Computed values

formula  space group  system  theory  distance from the F atom to its nearest neighbour, N (charge +1) [Å]  distance from the F atom to its nearest neighbour, B (charge 0) [Å]  distance from the F atom to its nearest neighbour, B (charge -1) [Å]
BN  F-43m  interstitial F  HSE06 hybrid DFT  1.35  1.29  1.58